Relaxed structures from a DFT study of the reaction SiH3Cl* → SiH2Cl* + H* on Ni-terminated δ-Ni2Si(100) (axes b < a < c) precovered with 2.9 PF3 per nm²

They can include metastable forms and reference structures, such as a clean host or a free molecule. Learned potentials proposed many of the starting structures, and made any amorphous part.

A slab (F9Ni48P3Si24), relaxed in rev-vdW-DF2 with the first 32 atoms held:
84
Lattice="10.2355 0 0 -0.551 10.2207 0 0 0 22.5" pbc="T T F"
Ni 0.311 1.679 6
Ni 7.85 4.234 6
Ni 5.154 6.789 6
Ni 2.457 9.344 6
Ni 4.737 0.949 6.646
Ni 2.041 3.504 6.646
Ni 9.58 6.059 6.646
Ni 6.883 8.614 6.646
Si 9.008 0.055 6.872
Si 6.311 2.61 6.872
Si 3.615 5.165 6.872
Si 0.918 7.72 6.872
Si 2.542 1.332 7.232
Si -0.155 3.887 7.232
Si 7.384 6.443 7.232
Si 4.687 8.998 7.232
Ni 8.507 2.226 7.459
Ni 5.81 4.782 7.459
Ni 3.114 7.337 7.459
Ni 0.417 9.892 7.459
Ni 6.777 0.401 8.104
Ni 4.081 2.956 8.104
Ni 1.384 5.511 8.104
Ni 8.923 8.067 8.104
Ni 0.762 2.154 8.508
Ni 8.3 4.709 8.508
Ni 5.604 7.264 8.508
Ni 2.907 9.819 8.508
Ni 9.268 0.329 9.154
Ni 6.571 2.884 9.154
Ni 3.874 5.439 9.154
Ni 1.178 7.994 9.154
Si 4.998 1.223 9.319
Si 2.298 3.781 9.331
Si 9.842 6.331 9.331
Si 7.143 8.89 9.319
Si 8.755 2.489 9.721
Si 6.032 5.011 9.8
Si 3.346 7.583 9.784
Si 0.634 10.126 9.801
Ni 2.768 1.573 9.913
Ni 0.083 4.139 9.926
Ni 7.612 6.681 9.913
Ni 4.938 9.262 9.914
Ni 1.802 5.952 10.53
Ni 7.279 0.93 10.601
Ni 4.467 3.391 10.573
Ni 9.336 8.475 10.574
Ni 5.183 6.833 11.048
Ni 2.499 9.376 11.048
Ni 0.243 1.71 11.066
Ni 7.885 4.168 11.066
Ni 4.716 0.928 11.537
Ni 6.863 8.593 11.537
Ni 2.006 3.451 11.552
Ni 9.528 6.022 11.553
Si 2.524 1.308 12.236
Si 6.255 2.543 12.164
Si -0.186 3.855 12.235
Ni 5.784 4.763 12.219
Si 3.538 5.076 12.235
Si 7.361 6.424 12.236
Ni 3.072 7.294 12.229
Si 0.833 7.639 12.237
Si 4.66 8.969 12.231
Ni 0.4 9.865 12.219
Si 8.393 10.216 12.165
Ni 8.487 2.206 12.636
Ni 6.714 0.334 12.894
Ni 1.335 5.46 12.863
Ni 4.063 2.908 12.962
Ni 8.875 8.047 12.962
P 8.652 2.385 14.695
P 4.026 2.854 15.033
P 8.816 8.009 15.033
F 10.045 2.117 15.384
F 8.308 3.763 15.38
F 7.771 1.457 15.631
F 4.118 1.463 15.774
F 2.766 3.43 15.791
F 9.457 6.784 15.795
F 7.418 8.025 15.768
F 5.144 3.61 15.853
F 9.505 9.169 15.854
